DFT results

r²SCAN ΔSCF on r²SCAN+rVV10 geometries run on clean (100) surface of TiN, Cl atom (bonded to Al, and to Ti of the surface; one of 2 alike) of intact adsorbed AlMeCl2, coverage 0.86 per nm² (remark: its lab check passed, but had no case like this) finished: core-level Cl 2p3/2 binding energy (from the Fermi level, calibrated to one measured line) = 200.15 eV
HSE06 ΔSCF on r²SCAN+rVV10 geometries run on clean m-ZrO₂(1̄11), Cl atom (in C2H6ClSi; bonded to Si, and to Zr of the surface) of reacted SiMe2Cl2 (split into C2H6ClSi (on O and Zr) and Cl (on Zr)), coverage 0.75 per nm² (remark: its lab check passed, but had no case like this; other products may be lower) finished: core-level Cl 2p3/2 binding energy (from the vacuum level of the adsorbate-free surface, calibrated to one measured line) = 205.06 eV
PBEsol ΔSCF on r²SCAN+rVV10 geometries run on β-Si₃N₄(0001) slab terminated by 6.0 NH₂ and 6.0 NH per square nanometer of surface, Cl atom (in BClH3N2; bonded to B; accepting an H bond from N) of the adsorbed product of the step N-BCl2* + N2H4 → N-BCl(NHNH2)* + HCl (earlier: BCl3 binds at N-H and loses Cl as HCl), coverage 0.67 per nm² (remark: its lab check passed, but had no case like this; the product may have lower forms) finished: core-level Cl 2p3/2 binding energy (from the vacuum level of the adsorbate-free surface, calibrated to one measured line) = 203.87 eV
HSE06 ΔSCF on r²SCAN+rVV10 geometries run on AlN(101̄0) with one NH₂ on each surface Al atom and one H on each surface N atom, Cl atom (bonded to B; accepting an H bond from N; one of 2 alike) of intact adsorbed BCl3, coverage 1.08 per nm² (remark: its lab check passed, but had no case like this) finished: core-level Cl 2p3/2 binding energy (from the vacuum level of the adsorbate-free surface, calibrated to one measured line) = 203.37 eV